First-principles data

* WC in P-6m2, WC-type structure, in compression along [0001], other stresses relaxed: r2SCAN meta-GGA small-strain Young's modulus 936 GPa
* amorphous ternary oxide containing indium and zinc in a mole ratio of 2 to 1, O atom (bonded to 4 In at 2.07 to 2.25 Å), defect-free, quenched sample 6: r2SCAN meta-GGA (remark: such values missed their lab check; a learned potential made the glass) ¹⁷O quadrupole coupling C_Q (eQV_zz/h) 2.10 MHz, asymmetry parameter of the nuclear quadrupole interaction 0.43
* α-cristobalite SiO2(101) with a surface NH2 density of 4.9 nm⁻², etch step (*O)3Si(OH) + H2O(g) → (*O)2Si(OH)2 + *OH (H2O breaking the Si-O back bond), 1.63 nm² cell: r2SCAN+rVV10 (remark: the surface is metastable, as it has a lower form) vacuum-aligned HOMO level of the starting slab -6.13 eV, LUMO level of the slab before the etch step (E_vac = 0) -0.61 eV, change in the slab's outward dipole per simulation cell on going from the unreacted surface to the saddle point 0.01 e Å
* AlN(10-10) with OH and H coadsorbed one per site on all first-layer Al and N atoms respectively, loss peak (mostly the O-H stretch of weakly hydrogen-bonded OH bonded to Al) in the infrared difference spectrum (after less before, reacting groups only, field normal to the surface, 20 cm-1 line width) of the step O-H* + SiMe3(NMe2) → O-SiMe3* + HNMe2, 0.9 nm² cell: r2SCAN+rVV10 (remark: not checked against measurements; the product may have lower forms) per-cell reduction in infrared intensity IIR, from peak height as a single-line equivalent 42 km/mol